First-principles data

formula  space group  functional  elastic constant C44 [GPa]  Poisson's ratio (Hill average)  longitudinal speed of sound in a polycrystal [km/s]  transverse speed of sound in a polycrystal [km/s]  elastic Debye temperature [K]
RuPd2NiGe2  P-4m2  PET-OMat-S (machine-learned potential)  25.55  0.390  4.597  1.950  267.9